Formula; Space group; Method; Result
AlGaInMnO₆; #156; DFT (r2SCAN); "D_calc 5.72 g/cc; decomposition energy ΔEd (compound minus competing phases) 85 meV per atom; crystal binding energy relative to isolated atoms 5.16 eV atom⁻¹"
VSeF₂; #139; r2SCAN+U+rVV10; "D_calc 3.84 g/cc; decomposition energy ΔEd (compound minus competing phases) 67 meV per atom"